Simulation summary

| Crystal | Symmetry | Case | Method | Remark | Result |
|---|---|---|---|---|---|
| Ti2Ge | - | (10-10) film, about 12 Å thick, with Zr for the outermost Ti | r2SCAN meta-GGA | - | average DOS within approximately ±0.2 eV of the Fermi level 0.693 states/eV per atom |
| Hf6CuTe2 | - | (10-10) film, about 13 Å thick (on the ordered crystal's own axes), with Sn for the outermost Hf | r2SCAN meta-GGA | - | average DOS within approximately ±0.2 eV of the Fermi level 0.572 states/eV per atom |
| BaRh2GeP | - | (100) film, about 8 Å thick, with Co for the outermost Rh | HISS | - | average DOS within approximately ±0.2 eV of the Fermi level 0.227 states/eV per atom |
| ZrAgAl | P-6m2 | (11-20) surface, 9.0 Å film | r2SCAN meta-GGA | - | average DOS within approximately ±0.2 eV of the Fermi level 0.887 states/eV per atom |
| WMo2Ru3 | P-6m2 | (11-20) surface, 4.1 Å film | HSE06 hybrid DFT | - | average DOS within approximately ±0.2 eV of the Fermi level 0.645 states/eV per atom |
| Ta4N5 | - | slab cut parallel to the (100) plane, about 14 Å thick, with C for the outermost N | DFT-LDA | - | average DOS within approximately ±0.2 eV of the Fermi level 0.293 states/eV per atom |
| (010) Sn2Si5C surface | Cm | 5.8 Å film | DFT (PBEsol) | - | average DOS within approximately ±0.2 eV of the Fermi level 0.216 states/eV per atom |
| Ca3Mg3In2 | P-62m | - | TM | - | average DOS within approximately ±0.2 eV of the Fermi level 0.608 states/eV per atom |
| (001) Ni4MgAs2 surface | P4_2/mnm | 9.1 Å film | r²SCAN+rVV10 | - | average DOS within approximately ±0.2 eV of the Fermi level 0.736 states/eV per atom |
| CuIrHfSc | F-43m | - | HSE06 hybrid DFT | - | average DOS within approximately ±0.2 eV of the Fermi level 0.548 states/eV per atom; mean carrier speed at the Fermi energy 4.602 10⁵ m/s |
| (100) Ir5Fe4V4 surface | I4/m | 9.4 Å film | DFT (PBEsol) | doubtful | average DOS within approximately ±0.2 eV of the Fermi level 0.991 states/eV per atom; spin polarisation of the electronic states near the Fermi level -17.96 %; largest on-site spin moment 2.287 μ_B |
| (10-10) SnY2C surface | P6_3/mmc | 12.4 Å film | r2SCAN meta-GGA | doubtful | average DOS within approximately ±0.2 eV of the Fermi level 0.348 states/eV per atom |